* Sr2Pt2Sn (C2/c): PBEsol lowest zone-center optical phonon frequency (negative if imaginary) 60.31 1/cm
* Nb$_4$N$_3$ (#69): HSE06 calculated E$_g$ 0.00 eV; vs measured: Nb4N3 (tetragonal, I4/mmm): band gap 0 eV (a metal, no gap)